Computed values

Compound, Symmetry, experimental value, Theory, Result
Heusler MnFe2Ge, -, -, PET-OMat-S (machine-learned potential), volume 11.5 Å³ per atom
monoclinic ordered Sn2.5Si1.5C, Cm, -, PBE, density of states within about 0.2 eV of the Fermi level 0.357 states/eV per atom
InSe, R3m, "band gap 1.32 eV (rhombohedral, indirect)", HSE06@PBE, calculated band gap 0.89 eV
SnSi5, P3m1, -, PET-OMat-S (machine-learned potential), elastic constant C44 41.44 GPa; Poisson's ratio (Hill average) 0.235; Vickers hardness (empirical estimate) 7.155 GPa; longitudinal speed of sound in a polycrystal 6.575 km/s; transverse speed of sound in a polycrystal 3.871 km/s; elastic Debye temperature 451.2 K